MACE-MPA-0 (machine-learned potential) gives ZnCd2SeTe2 (Cm) (remark: without LO-TO splitting) a highest Γ-point phonon frequency of 187 cm⁻¹.
DFT-PBEsol predicts that neutral Zn_Y in Ga4ZnPt3Y2 (P-4m2) (pure-element reservoirs, 30-atom supercell) has a defect formation energy of 3.40 eV.
RS-DDH predicts that ZrHf2S2Se4 (P-3m1) has a theoretical maximum bandgap in the neighbourhood of the Fermi energy of 0.918 eV and a theoretical energy separation between the highest filled and lowest empty states of 0.918 eV.
DFT (r2SCAN) predicts that the (100) surface of Mn4Co3Ni (I4/mmm) (6.0 Å film) (remark: doubtful) has a DOS spin polarization near E_F of -10.84 %.
DFT (r2SCAN) gives the (010) surface of CsVCl6 (C2/m) (17.2 Å film) an EA of 6.40 eV.
DFT (r2SCAN) gives Sr2NaO6At (Fm-3m) a formation energy per atom of -1.88 eV per atom.
DFT (r2SCAN) gives CrWNb2C2 (P4mm) an average DOS within approximately ±0.2 eV of the Fermi level of 0.525 states/eV per atom.
r2SCAN+rVV10 gives the (11-20) surface of Y2SSeH2 (P-3m1) (5.6 Å film) an EA of 2.95 eV.
DFT-PBEsol predicts that P_O in rutile VO2 (site fraction 1/16) has an average DOS within approximately ±0.4 eV of the Fermi level of 0.443 states/eV per atom, a DOS spin polarization near E_F of 65.31 %, a cell spin magnetic moment of 6.991 μ_B and a highest spin magnetic moment among all atomic sites of 1.018 μ_B.
HSE03 gives Cu3Si (C2/m) an average DOS within approximately ±0.4 eV of the Fermi level of 0.252 states/eV per atom.
hybrid DFT (HSE06) predicts that NiRh4Ca2B4 (Fmmm) (remark: doubtful: the average over energy may be far from the value at the Fermi level itself, and can even change the other way) has an average DOS within approximately ±0.4 eV of the Fermi level of 0.108 states/eV per atom.
DFT (r2SCAN) gives neutral In_Ga (site 1 of 3) in Al3Ga3InAs7 (R3m) (pure-element reservoirs, 42-atom supercell) a defect formation energy of 0.19 eV.
hybrid DFT (HSE06) predicts that a neutral Ag vacancy in SrAgSi (P63/mmc) (24-atom cell, from the pure elements) (remark: doubtful: it includes the strain energy of another functional's geometry) has a defect formation energy of 1.43 eV.
N12 gives Cl_O (6-fold site) in Bi4Ca10O3 (I4/mmm) (site fraction 1/6) (remark: doubtful: it includes the strain energy of another functional's geometry) a ΔE_sub of 3.81 eV.
DFT (r2SCAN) predicts that Nb-site vanadium in NbNa2F6 (P42/mnm) (site fraction 1/4) has a lattice parameter a of 4.996 angstrom, a cell length c of 10.13 angstrom, a mean distance between the dopant and its 6 nearest neighbours of 1.929 angstrom and a volumetric strain based on volume per atom of -1.380 %.
AM05 gives Ni5CoGe2 (Pbam) an average DOS within approximately ±0.4 eV of the Fermi level of 0.908 states/eV per atom, a DOS spin polarization near E_F of -24.98 % and a highest spin magnetic moment among all atomic sites of 0.603 μ_B.